{"formula": "4H-silicon carbide", "case": "carbon self-interstitial paired with a substitutional titanium impurity at the silicon site, 4H polytype, charge +1, spin 1/2, on the quasi-cubic site of Si, about Cs symmetry, nucleus: C with 4 Si at 1.87 to 1.89 Å, 3.05 Å from the atom with the most spin, mean of 2 alike", "xc": "DD-PBE0 on HSE06 geometries", "remark": "this charge is never the stable one", "¹³C Fermi contact term a [MHz]": 10.0, "dipolar part of the ¹³C hyperfine interaction, (A∥ − A_iso)/2 [MHz]": 1.88, "spin density integrated over the atom's Voronoi cell [electrons]": 0.017}
{"formula": "diamond (carbon)", "case": "iridium at a substitutional site, charge 0, spin 1/2, about C3v symmetry, nucleus: C with 4 C at 1.49 to 1.56 Å, 2.69 Å from the atom with the most spin, mean of 3 alike", "xc": "PBEsol on HSE06 geometries", "¹³C Fermi contact term a [MHz]": 13.1, "dipolar part of the ¹³C hyperfine interaction, (A∥ − A_iso)/2 [MHz]": 1.60, "spin density integrated over the atom's Voronoi cell [electrons]": 0.022}